Computed values

## AlTe6I3 (space group R-3c, #167)
r²SCAN+D4 results
enthalpy of formation: -0.20 eV atom⁻¹